Simulation summary

intermetallic TiCoNiCu (Pmmm), Pt on the Ni site (Pt_Ni), site fraction 1/8
functional: BEEF-vdW
remark: doubtful: it includes the strain energy of another functional's geometry
substitution energy: -0.6 eV